## a free-standing (101) film of 8 cation layers cut from polar orthorhombic (Pca21) Hf0.5Zr0.5O2, polar axis c, Hf and Zr in alternate planes, with 3 HF taken up on each face per 37 Å² cell
r²SCAN+rVV10 results
remark: not checked against measurements; it may have no barrier to the lower form; only metastable
mean cation–anion bond length in cation layer 7 (numbered from the positively polarized face): 2.135 angstrom
mean cation–anion bond length in cation layer 8 (numbered from the positively polarized face): 2.099 angstrom